1. barium chromium sulfide (BaCrS₂) (P4/nmm, tetragonal), -3% equibiaxial strain in (001): GGA-PBEsol cell volume per atom 21.8 Å^3/atom
2. Ti₄InN₂S (P6̄m2, hexagonal), +1.2% equibiaxial strain in (112̄0): PBEsol+DMFT largest lasting magnetic moment of any d shell in the paramagnetic regime 0.131 μ_B, maximum short-time (τ = 0) d-shell moment 1.554 μ_B, mass enhancement m*/m 1.205
3. Zr3CoBi (P21/m): r²SCAN unit-cell parameter a 7.620 Å, b 3.991 Å, unit-cell parameter c 7.799 Å, mass density 8.466 g/cm³, mean distance to the closest neighbouring atom 2.624 Å, interaxial angle β in the conventional cell 116.4 deg
4. indium aluminum chloride (InAlCl₆) (C2, monoclinic), +1.5% axial strain along [100] at fixed cross-section: EV93 calculated minimum direct band gap 4.424 eV
5. FeNi₄Zn₃ intermetallic (P4/mmm, tetragonal), +1% equibiaxial strain in (001): BEEF-vdW net magnetization 0.44 μB/atom
6. Mg₄CuGa intermetallic (I422, tetragonal), under biaxial strain of +2.4% in the (110) plane, other dimensions fixed: vdW-DF-cx average DOS within approximately ±0.2 eV of the Fermi level 0.364 states/eV per atom, average in-plane stress (σ_xx + σ_yy)/2 (tensile > 0) 2.734 GPa
7. MnTeO3 (P21/c): GGA-PBEsol (remark: not the ground state) highest spin magnetic moment among all atomic sites 4.346 μ_B
8. NiO₂F (C222₁, orthorhombic): PET-OMat-S (machine-learned potential) (remark: without LO-TO splitting) top zone-centre optical mode 1133 cm-1
9. 4H-SnS₂ (P6₃mc, hexagonal), at a pressure of 8 GPa: DFT-LDA onset energy of strong light absorption (abs. coeff. 10/μm) 1.980 eV, R at 589 nm 41.50 %, refractive index at 589 nm 4.495, 589 nm extinction coefficient 0.732, refractive index at 193 nm 1.876, 193 nm extinction coefficient 2.773 [measured: SnS2 (CdI2 type, P-3m1) at ambient pressure: refractive index 2.72 (single crystal, at 2100 nm, in the basal plane, 300 K, reflectivity)]
10. Nb₈Fe intermetallic (I4/mmm, tetragonal): r²SCAN mass density 8.631 g/cm³, mean distance to the closest neighbouring atom 2.756 Å, unit-cell parameter a 9.712 Å, unit-cell parameter c 3.260 Å, mean bond length between the Fe site and its 8 nearest neighbours 2.730 Å
11. In3GaAs2Sb2 (Pmm2), -1.5% biaxial strain in the (001) plane: HSE calculated minimum direct band gap 0.185 eV
12. BaS (P63/mmc): BEEF-vdW arithmetic mean of the Voigt and Reuss shear moduli 20.94 GPa, VRH Young's modulus 53.25 GPa, elastic stiffness constant C11 61.62 GPa, elastic stiffness constant C12 28.68 GPa, elastic stiffness constant C13 19.38 GPa
13. Sc₂NbSbO₈ (Cmmm, orthorhombic): r²SCAN hole effective mass m_h* harmonically averaged over directions 1.902 mₑ, arithmetic mean of the Voigt and Reuss shear moduli 98.08 GPa, VRH Young's modulus 252.8 GPa, ν_H 0.289, longitudinal sound velocity v_l (polycrystalline) 8.107 km s⁻¹
14. strontium bismuth oxide (SrBi₂O₄) (C2/m, monoclinic), at a pressure of 2 GPa: r2SCAN+D3(BJ) calculated minimum direct band gap 3.068 eV
15. CrInAl2 (I4/mmm): PET-OMat-S (machine-learned potential) cell volume per atom 16.1 Å^3/atom
16. Ta₅WCo₄ intermetallic (P4/mmm, tetragonal), at a pressure of 3 GPa: HSE calculated VBM–CBM gap 0.00 eV
17. Ni₃AgSn₂Bi intermetallic (Cm, monoclinic): GGA-PBEsol cell volume per atom 17.5 Å^3/atom
18. LuScCu₂O₂Se₂ (P4mm, tetragonal), under uniaxial strain of -3% in the [110] direction: r²SCAN onset energy of strong light absorption (abs. coeff. 10/μm) 2.375 eV, R at 589 nm 28.94 %, refractive index at 589 nm 3.321, 589 nm extinction coefficient 0.154, refractive index at 193 nm 2.575, 193 nm extinction coefficient 2.122
19. SrPtTeO₆ (P312, trigonal): GGA-PBEsol compression modulus 105 GPa
20. Bi₂SnGeSb₂Te₈ (Pm, monoclinic): CAM-B3LYP calculated VBM–CBM gap 2.71 eV
21. SnVS4 (P-3m1): MS-B86bl average DOS within approximately ±0.2 eV of the Fermi level 0.356 states/eV per atom, spin polarization near E_F 92.91 %, highest spin magnetic moment among all atomic sites 1.339 μ_B
22. Sn₃Si₂GeN₈ (Cm, monoclinic): r2SCAN+D3(BJ) (remark: without LO-TO splitting) top zone-centre optical mode 901 cm-1
23. C₆H₈N₂O₃ (C2/c, monoclinic): r2SCAN+D3(BJ) minimum first-shell distance around N 1.022 Å, distance from N to its farthest first-shell neighbor 1.341 Å
24. cesium rubidium gold bromide (CsRbAuBr₄) (Pmmm, orthorhombic): GGA-PBEsol average DOS within approximately ±0.2 eV of the Fermi level 0.388 states/eV per atom